Computed values

compound	symmetry	system	theory	remark	result	measured
HfW3Mo2N6	P-3m1	+2% biaxial strain in the (0001) plane, other dimensions held	DFT-PBEsol	-	DOS near E_F (about ±0.4 eV) 0.405 states/eV per atom; strain energy per atom 18.66 meV atom⁻¹; average in-plane normal stress (+ tensile, − compressive) 14.99 GPa	-
orthorhombic ReMo3S8	Imm2	(010)-plane biaxial strain: +1%	r2SCAN+D3(BJ)	-	DOS near E_F (about ±0.4 eV) 0.294 states/eV per atom; strain energy per atom 2.189 meV atom⁻¹; average in-plane normal stress (+ tensile, − compressive) 2.064 GPa	-
trigonal Si6C5Ge	P3m1	-	rev-vdW-DF2	doubtful	DOS near E_F (about ±0.4 eV) 0.153 states/eV per atom	-
HfWO4	Pc	-0.5% biaxial strain in the (001) plane	DFT-PBE	-	DOS near E_F (about ±0.4 eV) 0.363 states/eV per atom; strain energy per atom 0.682 meV atom⁻¹; average in-plane normal stress (+ tensile, − compressive) -1.724 GPa	-
cubic NiCdS2	Fd-3m	-	DFT-PBE	-	DOS near E_F (about ±0.4 eV) 0.625 states/eV per atom	-
hexagonal AlB2As3	P-6m2	-	PBE+D3(BJ)	-	DOS near E_F (about ±0.4 eV) 0.261 states/eV per atom	-
InB5As6	Amm2	at 3 GPa	rev-vdW-DF2	-	DOS near E_F (about ±0.4 eV) 0.116 states/eV per atom	-
Fe4NaSb12 skutterudite	-	(001)-plane biaxial strain: +4.5%	DFT-PBE	-	DOS near E_F (about ±0.4 eV) 0.684 states/eV per atom; spin polarization near E_F -63.27 %; maximum atom-resolved spin moment 0.919 Bohr magnetons; strain energy per atom 47.40 meV atom⁻¹; average in-plane normal stress (+ tensile, − compressive) 6.656 GPa	unstrained Fe4NaSb12 (filled skutterudite, Im-3): ordered moment 0.6 μB (powder, for Fe, 2 K, neutron diffraction)
orthorhombic ordered Hf0.5Zr0.5Si	Pmn21	-	DFT-PBEsol	-	DOS near E_F (about ±0.4 eV) 0.290 states/eV per atom	-
W4SeTe7	Pm	-	DFT (LDA)	-	DOS near E_F (about ±0.4 eV) 0.276 states/eV per atom	-
Nb7Co6	R-3m	+1% biaxial strain in the (0001) plane	DFT-PBE	-	DOS near E_F (about ±0.4 eV) 1.060 states/eV per atom	-
monoclinic ordered Hf0.5Ti0.5VO4	P2	P = 4.5 GPa	DFT (r2SCAN)	-	DOS near E_F (about ±0.4 eV) 0.264 states/eV per atom; spin polarization near E_F 99.91 %; maximum atom-resolved spin moment 1.083 Bohr magnetons	-
TaAl5	P-3m1	-	DFT (LDA)	-	DOS near E_F (about ±0.4 eV) 0.455 states/eV per atom	-
cubic Co3S4 (tricobalt tetrasulfide)	Fd-3m	(001)-plane biaxial strain: +2%	WC	-	DOS near E_F (about ±0.4 eV) 0.633 states/eV per atom; strain energy per atom 7.224 meV atom⁻¹; average in-plane normal stress (+ tensile, − compressive) 4.107 GPa	-
hexagonal WTa2Hf3N6	P-6	+3.6% [1-100] uniaxial strain	DFT-PBE	-	DOS near E_F (about ±0.4 eV) 0.242 states/eV per atom; strain energy per atom 17.28 meV atom⁻¹; stress along the uniaxial loading direction (positive for tension) 12.88 GPa	-
TiNbN2	C2/m	-	DFT (r2SCAN)	-	DOS near E_F (about ±0.4 eV) 0.420 states/eV per atom	-
tetragonal VBe12	I4/mmm	-	revTPSS	-	DOS near E_F (about ±0.4 eV) 0.216 states/eV per atom; spin polarization near E_F -1.99 %; maximum atom-resolved spin moment 0.437 Bohr magnetons	-
Al3B5Sb8	Imm2	-	rev-vdW-DF2	-	DOS near E_F (about ±0.4 eV) 0.260 states/eV per atom	-
Ti6Ni7Ga16	Fm-3m	at 4.5 GPa	DFT (LDA)	-	DOS near E_F (about ±0.4 eV) 0.425 states/eV per atom	-
monoclinic Sn3VS8	P2/m	+1.5% [100] uniaxial strain	r2SCAN+rVV10	-	DOS near E_F (about ±0.4 eV) 0.288 states/eV per atom; spin polarization near E_F 63.62 %; maximum atom-resolved spin moment 1.167 Bohr magnetons	-
trigonal InB5N6	P3m1	-	DFT-PBE	-	DOS near E_F (about ±0.4 eV) 0.131 states/eV per atom	-
orthorhombic NbTiO4	Pmn21	(100)-plane biaxial strain: +2.4%, cell clamped out of plane	DFT-PBE	-	DOS near E_F (about ±0.4 eV) 0.411 states/eV per atom	-
orthorhombic Ti2MoHfO8	C222	-	DFT-PBEsol	doubtful: the average over energy may be far from the value at the Fermi level itself, and can even change the other way	DOS near E_F (about ±0.4 eV) 0.383 states/eV per atom; spin polarization near E_F 67.21 %	-
orthorhombic NiPt3Si8	Cmmm	P = 5 GPa	DFT-PBEsol	-	DOS near E_F (about ±0.4 eV) 0.293 states/eV per atom	-
NbMo3Se8	P-6m2	-	rev-vdW-DF2	-	DOS near E_F (about ±0.4 eV) 0.217 states/eV per atom	-
tetragonal Ni8CoFe2Mn	P4/mmm	-3% [001] uniaxial strain	DFT-PBE	-	DOS near E_F (about ±0.4 eV) 0.880 states/eV per atom; spin polarization near E_F -43.01 %; maximum atom-resolved spin moment 3.094 Bohr magnetons; strain energy per atom 5.360 meV atom⁻¹; stress along the uniaxial loading direction (positive for tension) -4.821 GPa	-
monoclinic VZrSi4	P2	-	DFT-PBEsol	-	DOS near E_F (about ±0.4 eV) 0.352 states/eV per atom	-
tetragonal NiCo2RuSi8	P4/mmm	-	SCAN	-	DOS near E_F (about ±0.4 eV) 0.312 states/eV per atom	-
Ta3TiSi8	C222	+1.2% uniaxial strain along [010]	LAK	-	DOS near E_F (about ±0.4 eV) 0.276 states/eV per atom; strain energy per atom 1.844 meV atom⁻¹; stress along the uniaxial loading direction (positive for tension) 3.397 GPa	-
Pd6Ge2Si	P-62m	P-62m order with 50% unlike pairs	DFT-PBEsol	-	DOS near E_F (about ±0.4 eV) 0.244 states/eV per atom	-
monoclinic ScBAs2	Cm	(001)-plane biaxial strain: -1.5%	DFT-PBE	doubtful: the average over energy may be far from the value at the Fermi level itself, and can even change the other way	DOS near E_F (about ±0.4 eV) 0.252 states/eV per atom	-
monoclinic ordered Hf1.5Ti0.5NbN3	C2/m	-1.5% [001] uniaxial strain	DFT (r2SCAN)	-	DOS near E_F (about ±0.4 eV) 0.340 states/eV per atom; strain energy per atom 3.131 meV atom⁻¹; stress along the uniaxial loading direction (positive for tension) -5.915 GPa	-